## LiSrP in P63/mmc, (11-20) surface, 8.7 Å film
PBEsol results
electron affinity (EA): 2.29 eV

## Pd2S3 in Pmmn, no. 59, freestanding sheet, 1L
rVV10 results
electron affinity (EA): 4.78 eV